Within r2SCAN+U, trigonal Li24Ni9Ge2O25 (P-31m, No. 162) (remark: the magnetic order is undecided) is found to have a magnetic moment of 0.10 Bohr magnetons per atom.
AgCuFeCrO4 (P2/c) was studied in r2SCAN+U (remark: the magnetic order is undecided), where its magnetic moment equals 0.25 Bohr magnetons per atom.
MnFe3PtB4 (P42mc) was studied in r2SCAN, where its maximum local magnetic moment equals 2.89 μB, its magnetization equals 0.00 T, its abs(P(E_F)) equals 0.00 % and its ferromagnetic stabilization energy relative to the lowest competing magnetic order equals -31 meV per magnetic atom.
orthorhombic GaHfN (Cccm, No. 66) (spin polarization neglected) was studied in r2SCAN, where its ρ equals 10.03 g/cc, its cohesive energy equals 5.89 eV/atom and its DOS at the Fermi level equals 0.275 per eV per atom.
Within r2SCAN+DMFT at 600 K with a fixed double counting, paramagnetic, florenskyite (TiFeP) (double counting: fixed, bands: r2scan, kelvin: 600) is found to have a DMFT bandgap E_g in the PM phase of 0.0 eV.
Within r2SCAN, cubic KB6 (potassium hexaboride) (Pm-3m, No. 221) (spin polarization neglected) is found to have a formation energy from the elements of -0.08 eV/atom.
Within PBEsol, Ta5AuC4 (P63/mmc) is found to have an average volume per atom of 12.4 Å^3/atom.
Within a learned potential, on a structure that the potential relaxed and DFT didn't, WCo2B (Cmcm) is found to have a MLIP-relaxed volume (no DFT relaxation) of 10.15 Å^3/atom, an energy of formation ΔE_f from a machine-learned interatomic potential at the geometry optimized with that potential rather than DFT of -0.235 eV/atom and an energy relative to competing phases from a machine-learning potential, on a geometry optimized with the potential but not with DFT of 49 meV per atom.
Within r2SCAN, ZrNb2O5 (P-1) (no spin) is found to have a ρ of 5.86 g/cc, a cohesive energy of 7.03 eV/atom and a DOS at the Fermi level of 0.177 per eV per atom.
monoclinic Tl2Si2O7 (C2/m, No. 12) was studied in HSE06, where its computed E_g (direct) equals 3.17 eV and its computed energy gap including spin-orbit interaction equals 2.58 eV.
Within r2SCAN, the (10-10) surface plane of hexagonal AlTi4N3 (P6_3/mmc, No. 194) is found to have a surface energy σ of 1.92 J m⁻².
The (02-21) surface of BaPd6TiSe2S6 (R-3) was studied in r2SCAN, where its surface energy σ equals 0.68 J m⁻².
Cu2O3 (Fdd2) was studied in r2SCAN, where its ρ equals 5.92 g/cc and its cohesive energy equals 3.79 eV/atom.
monoclinic FrFe2Cl7 (P2_1/m, No. 11) was studied in r2SCAN+U, where its magnetic moment equals 0.00 Bohr magnetons per atom.
Within r2SCAN+U, orthorhombic ScAlZrO5 (Pbam, No. 55) (spin polarization neglected) is found to have a computed E_g (direct) of 4.34 eV.
orthorhombic MgNpRuO6 (Pmmm, No. 47) was studied in r2SCAN, where its ρ equals 5.67 g/cc, its decomposition energy ΔE_d (compound minus competing phases) equals 266 meV per atom and its cohesive energy equals 5.42 eV/atom.